Benchmark for NaCl-type HfB

### Density
| source | value | notes |
|---|---|---|
| experiment | 12.8 g/cm³ | cubic, theoretical density |
| DFT-PBEsol | 11.43 g/cm³ | calculated |
| DFT-PBE | 11.07 g/cm³ | calculated |
| DFT-r2SCAN | 11.19 g/cm³ | calculated |
| DFT (LDA) | 11.66 g/cm³ | calculated |

### Lattice constant a
| source | value | notes |
|---|---|---|
| experiment | 4.62 Å | NaCl type |
| DFT-PBE | 4.843 Å | calculated |
| DFT-r2SCAN | 4.822 Å | calculated |
| DFT-PBEsol | 4.791 Å | calculated |
| DFT (LDA) | 4.759 Å | calculated |

### Band gap
| source | value | notes |
|---|---|---|
| experiment | 0 eV | cubic, a metal, no gap |
| TPSS | 0.00 eV | calculated |
| vdW-DF-cx | 0.00 eV | calculated |
| AM05 | 0.00 eV | calculated |
| DFT-PBEsol | 0.00 eV | calculated |
| PBE+SOC | 0.00 eV | calculated |
| optB88-vdW | 0.00 eV | calculated |
| v2-sregTM | 0.00 eV | calculated |
| revPBE | 0.00 eV | calculated |
| DFT-PBE | 0.00 eV | calculated |
| DFT (LDA) | 0.00 eV | calculated |
| DFT-r2SCAN | 0.00 eV | calculated |
| DFT-HSE06 | 0.00 eV | calculated |
| BLYP | 0.00 eV | calculated |
| MS2 | 0.00 eV | calculated |